In-Ga-Zn oxide (amorphous, 1:3:2 metal atomic ratio), O atom (neighbours Ga at 1.89 Å (which has 4 O), Ga at 1.90 Å (4 O), Zn at 2.26 Å (5 O), In at 2.37 Å (4 O); 2.73 Å from the defect) at an O vacancy (charge +1; the missing O was bonded to 1 In and 2 Ga; nearest metals In at 2.1 Å, Ga at 2.1 Å, Ga at 2.8 Å, Ga at 3.2 Å and Ga at 3.3 Å) | LAK on r2SCAN geometries (remark: not checked against measurements; a learned potential made the glass; it may ionize in a larger cell; this form is never the stable one in HSE06) | ¹⁷O Fermi contact term -148 MHz | ¹⁷O hyperfine principal value (smallest in magnitude) -138 MHz | ¹⁷O HFC tensor principal value of intermediate magnitude -138 MHz | principal value of A(¹⁷O) with the largest magnitude -169 MHz
amorphous In-Zn oxide (In:Zn = 1:3), O atom (neighbours Zn at 1.92 Å (which has 4 O), Zn at 1.94 Å (4 O), In at 2.05 Å (3 O); 2.83 Å from the defect) at an O vacancy (charge +1; the missing O was bonded to 2 In and 2 Zn; nearest metals In at 1.8 Å, In at 2.3 Å, Zn at 2.5 Å, Zn at 2.9 Å and Zn at 2.9 Å) | HSE06 on r2SCAN geometries (remark: not checked against measurements; a learned potential made the glass; it may ionize in a larger cell; this form is never the stable one in HSE06) | ¹⁷O Fermi contact term -72.0 MHz | ¹⁷O hyperfine principal value (smallest in magnitude) -51.0 MHz | ¹⁷O HFC tensor principal value of intermediate magnitude -52.0 MHz | principal value of A(¹⁷O) with the largest magnitude -111 MHz
non-crystalline InGaZnO$_{4}$ formed by cooling at 270 kelvin per picosecond, O atom (neighbours Zn at 1.97 Å (which has 4 O), In at 2.18 Å (6 O), In at 2.21 Å (5 O), In at 2.27 Å (4 O); 2.56 Å from the defect) at an O vacancy holding one H (charge 0; as H on metal; the missing O was bonded to 2 In and 1 Ga; nearest metals In at 2.0 Å, Zn at 2.2 Å, Zn at 2.6 Å, Zn at 2.7 Å and Ga at 2.9 Å) | HSE06 on r2SCAN geometries (remark: not checked against measurements; a learned potential made the glass; it may ionize in a larger cell) | ¹⁷O Fermi contact term -146 MHz | ¹⁷O hyperfine principal value (smallest in magnitude) -132 MHz | ¹⁷O HFC tensor principal value of intermediate magnitude -132 MHz | principal value of A(¹⁷O) with the largest magnitude -175 MHz
In-Ga-Zn oxide (amorphous, 3:1:1 metal atomic ratio), O atom (neighbours Zn at 2.02 Å (which has 4 O), In at 2.10 Å (5 O), In at 2.32 Å (6 O), In at 2.57 Å (7 O); 2.91 Å from the defect) at an O vacancy (charge +1; the missing O was bonded to 2 In and 1 Ga; nearest metals Ga at 1.9 Å, In at 2.2 Å, In at 2.6 Å, In at 3.5 Å and In at 3.7 Å) | r²SCAN (remark: not checked against measurements; a learned potential made the glass; it may ionize in a larger cell; this form is never the stable one in HSE06) | ¹⁷O Fermi contact term -54.2 MHz | ¹⁷O hyperfine principal value (smallest in magnitude) -47.2 MHz | ¹⁷O HFC tensor principal value of intermediate magnitude -48.2 MHz | principal value of A(¹⁷O) with the largest magnitude -67.3 MHz
amorphous oxide of Ga and Zn in the atomic ratio 5:1, O atom (neighbours Ga at 1.86 Å (which has 4 O), Ga at 1.90 Å (4 O), Ga at 2.08 Å (5 O); 1.71 Å from the defect) at an O vacancy (charge +1; the missing O was bonded to 2 Ga and 1 Zn; nearest metals Ga at 1.7 Å, Ga at 2.5 Å, Zn at 2.8 Å, Ga at 3.4 Å and Ga at 3.6 Å) | LAK on r2SCAN geometries (remark: not checked against measurements; a learned potential made the glass; it may ionize in a larger cell; this form is never the stable one in HSE06) | ¹⁷O Fermi contact term -134 MHz | ¹⁷O hyperfine principal value (smallest in magnitude) -125 MHz | ¹⁷O HFC tensor principal value of intermediate magnitude -126 MHz | principal value of A(¹⁷O) with the largest magnitude -151 MHz
In-Ga-Zn oxide (amorphous, 1:3:6 metal atomic ratio), O atom (neighbours Ga at 1.86 Å (which has 4 O), Zn at 2.03 Å (4 O), Zn at 2.06 Å (4 O), Zn at 2.12 Å (4 O); 2.32 Å from the defect) at interstitial H (charge 0; as H on metal; nearest metals Zn at 1.8 Å, Zn at 1.8 Å, Zn at 2.1 Å, Zn at 2.4 Å and Ga at 3.0 Å) | LAK on r2SCAN geometries (remark: a learned potential made the glass; the structure isn't a minimum in HSE06; this form is never the stable one in HSE06) | ¹⁷O Fermi contact term -35.5 MHz | ¹⁷O hyperfine principal value (smallest in magnitude) -20.5 MHz | ¹⁷O HFC tensor principal value of intermediate magnitude -20.9 MHz | principal value of A(¹⁷O) with the largest magnitude -65.1 MHz
In-Ga-Zn oxide (amorphous, 2:1:3 metal atomic ratio), O atom (neighbours Zn at 1.96 Å (which has 4 O), Zn at 1.98 Å (4 O), Zn at 2.15 Å (4 O), In at 2.22 Å (6 O); H at 2.28 Å; 2.28 Å from the defect) at interstitial H (charge 0; as H on metal; nearest metals Zn at 1.7 Å, In at 2.0 Å, Zn at 2.8 Å, Zn at 2.9 Å and Zn at 3.0 Å) | r²SCAN (remark: a learned potential made the glass; the structure isn't a minimum in HSE06; this form is never the stable one in HSE06) | ¹⁷O Fermi contact term -32.9 MHz | ¹⁷O hyperfine principal value (smallest in magnitude) -7.6 MHz | ¹⁷O HFC tensor principal value of intermediate magnitude -7.8 MHz | principal value of A(¹⁷O) with the largest magnitude -83.2 MHz
amorphous Ga2O3, O atom (neighbours Ga at 1.86 Å (which has 5 O), Ga at 1.89 Å (3 O), Ga at 1.93 Å (5 O); 3.71 Å from the defect) at an O vacancy holding two H (charge +1; as one H on metal and a hydroxyl; the missing O was bonded to 3 Ga; nearest metals Ga at 2.0 Å, Ga at 2.2 Å, Ga at 2.6 Å, Ga at 2.7 Å and Ga at 2.9 Å) | r²SCAN (remark: not checked against measurements; a learned potential made the glass; this form is never the stable one in HSE06) | ¹⁷O Fermi contact term -75.4 MHz | ¹⁷O hyperfine principal value (smallest in magnitude) -65.0 MHz | ¹⁷O HFC tensor principal value of intermediate magnitude -65.5 MHz | principal value of A(¹⁷O) with the largest magnitude -95.6 MHz